1. SrRhO3 (Pnma): DFT-r2SCAN total magnetic moment per atom 0.20 μB/atom
2. HfTeSe (P3m1): r2SCAN+rVV10 total magnetic moment per atom 0.00 μB/atom
3. Nd3Rh3Si (Cmcm): DFT-r2SCAN (remark: 4f moments left out) total magnetic moment per atom 0.00 μB/atom
4. Sc4TiN4 (I4/m): DFT-r2SCAN total magnetic moment per atom 0.00 μB/atom
5. HfSb (Cmcm): DFT-r2SCAN total magnetic moment per atom 0.00 μB/atom
6. cadmium cyanamide (R-3m): DFT-r2SCAN total magnetic moment per atom 0.00 μB/atom
7. Ba2O(SO4) (C2/m): r2SCAN0 total magnetic moment per atom 0.00 μB/atom
8. ZrRh3B (Pm-3m): DFT-r2SCAN total magnetic moment per atom 0.00 μB/atom
9. MnRhZn6 (P4/mmm): DFT-r2SCAN total magnetic moment per atom 0.00 μB/atom
10. Zr2TaC2 (C2/c): DFT-r2SCAN total magnetic moment per atom 0.00 μB/atom
11. Ag2FeSiSe4 (Pmn21): DFT-r2SCAN total magnetic moment per atom 0.00 μB/atom
12. Fe7Ge (Fm-3m): DFT-r2SCAN total magnetic moment per atom 2.36 μB/atom
13. Sc4Ir3 (R-3m): r2SCAN+D4 total magnetic moment per atom 0.00 μB/atom
14. Li8Ag (I4/mmm): DFT-r2SCAN total magnetic moment per atom 0.00 μB/atom
15. Ba2PtZn (R3m): optB86b-vdW total magnetic moment per atom 0.00 μB/atom
16. La5ZnPb3 (P63/mcm): DFT-r2SCAN total magnetic moment per atom 0.28 μB/atom
17. CrP (Pnma): DFT-r2SCAN total magnetic moment per atom 0.00 μB/atom
18. Ba2La2O5 (Pnma): DFT-HSE06 total magnetic moment per atom 0.00 μB/atom
19. Cd3I2 (Fddd): r2SCAN+D4 total magnetic moment per atom 0.00 μB/atom
20. V4O9 (Pnma): DFT-r2SCAN total magnetic moment per atom 0.15 μB/atom
21. TaW3 (Immm): r2SCAN+rVV10 total magnetic moment per atom 0.00 μB/atom
22. LaZrSbO6 (P312): PBE0 total magnetic moment per atom 0.00 μB/atom
23. Nd2MnPtO6 (P21/c): r2SCAN+U (remark: 4f moments left out) total magnetic moment per atom 0.00 μB/atom
24. RuCu2Zn5 (I4/mmm): DFT-r2SCAN total magnetic moment per atom 0.00 μB/atom